Simulation summary

r2SCAN + T-matrix and Boltzmann transport gives the point defect Nᵢ in 4H-SiC (polytype 4H, defect charge -1, defect conc. 1E20/cm3, excl. free-carrier scattering) (remark: this method missed its lab check on dopants that give free carriers; the defect's scattering is probably a little low) an in-plane (⊥ c) lattice thermal conductivity at 300 K of 195 W/(m K) and a κL ∥ c at 300 K of 177 W/(m K).